Crystal & Symmetry & Method & Volume [A^3/atom] \\
\hline
zinc lanthanum carbide ZnLa2C2 & I4/mmm, #139 & OFR2 & 19.3 \\